compound; space group; theory; result
intermetallic YMg2Co; P-1, #2; r2SCAN; "second-order elastic constant C44 26.8 GPa; second-order elastic constant C55 5.3 GPa; second-order elastic constant C66 29.7 GPa; second-order elastic constant C14 3.6 GPa; second-order elastic constant C15 2.0 GPa; second-order elastic constant C16 3.9 GPa"
C15H13Br4NO4; P-1, #2; r2SCAN+rVV10; energy separation between the two highest valence bands 0.25 eV